## aminated monoclinic HfO2(001), with 3.8 bridging NH2 and 3.8 bridging OH per nm², surface Hf atom (bonded to 6 O, and to O of the adsorbate; 1.6 Å below the adsorbate-free surface's top heavy atom) beside reacted CO2 (turned into CH2NO2 (with NH2 from the slab, on Hf)), coverage 0.95 per nm²
HSE06 ΔSCF on r2SCAN+rVV10 geometries results
remark: its lab check passed, but had no case like this; the surface is metastable, as it has a lower form; its calibration, in a metal, may not carry over; other products may be lower; less sure for a transition metal in a compound
BE(Hf 4f7/2) relative to E_vac of the surface prior to adsorption (single-line experimental calibration): 21.07 eV